Simulation summary

| compound | space group | system | observed | method | remark | result |
|---|---|---|---|---|---|---|
| ordered InSe$_{0.75}$S$_{0.25}$ | P3m1, no. 156 | Br atom occupying a Se lattice site (Br$_{Se}$) (site 3 of 3), 16.7% Br substitution | - | rSCAN | - | computed energy gap between occupied and unoccupied states 0.000 eV |
| In2S3 | Pbam | Se substituting for S (site 2 of 3), 1 in 24 | - | r2SCAN+D3(BJ) | - | substitution energy 0.2 eV |
| Ba2CN2Br2 | C2/m | - | - | PET-OMat-S (machine-learned potential) | without LO-TO splitting | highest Γ-point phonon frequency 1977 1/cm |
| PdCu$_3$ | P6$_3$/mmc, no. 194 | (10$\bar{1}$0) surface, 9.0 Å thick layer | - | WC | doubtful: it includes the strain energy of another functional's geometry | γ$_{surf}$ 1.7 J/m² |
| CaCuIn2 | Cmcm | (010) surface, 10.6 Å film | - | DFT-PBEsol | - | electron work function 2.9 eV |
| CuBiS$_2$ | R$\bar{3}$m, no. 166 | (11$\bar{2}$0) surface, 8.3 Å thick layer | bulk CuBiS2 (Pnma): band gap 1.65 eV | HLE16 | - | computed smallest valence-to-conduction band gap at the same k-point 2.297 eV |
| ordered Sc$_{0.75}$Al$_{0.25}$N | P$\bar{4}$3m, no. 215 | - | - | RPA@r2SCAN | - | formation energy referenced to the F$\bar{4}$3m phases of AlN and ScN 85.29 meV atom⁻¹ |
| Ca$_3$Mg$_2$Au$_3$ | P$\bar{3}$1m, no. 162 | neutral Ca-on-Au antisite (Ca$_{Au}$), 48-site supercell, all Δμ = 0 relative to the elemental phases | - | OFR2 | doubtful: it includes the strain energy of another functional's geometry | ΔE$_f$ 2.4 eV |